Crystal  Space group  System  Method  Remark  Average DOS within approximately ±0.2 eV of the Fermi level [states/eV per atom]
tetragonal Y$_{2}$SiSe(001) surface  I4$_{1}$/amd  slab thickness = 8.6 Å  r2SCAN+SOC  -  0.111
tetragonal NbTi(110) surface  P4/mmm  slab thickness = 7.2 Å  r2SCAN  -  1.630
tetragonal PbCa(110) surface  P4/mmm  slab thickness = 10.1 Å  r2SCAN+SOC  doubtful  0.387
monoclinic Sn$_{2}$TaS$_{6}$  C2/m  2D sheet, 1-layer  PBEsol  -  0.177